DFT results

At the PBEsol interface lineup with HSE06 bulk band edges including spin-orbit coupling level, the Zr3Si5/Si junction with Sc-first stacking and 1/3 of plane 1 occupied by Ga at a doping level of 3 × 10²⁰/cm³ shows an electron barrier of 0.529 eV.

At the PBE level, the type-A NiSi2/Si interface with 1/3 ML of B in plane 1 and a doping concentration of 2.5 × 10²⁰ cm⁻³ shows an electron barrier of 0.646 eV, a work of separation of 2.34 J/m², a Fermi level's depth in the slab's own bands of 0.071 eV and a log10 of the p-type contact resistivity of -9.16 Ω cm².

According to PBE, Pt/Si(110) with an interlayer of P has an electron barrier of 1.02 eV, a log10 of the density of mid-gap states of 14.30 per eV and cm² and a work of separation of 2.96 J/m².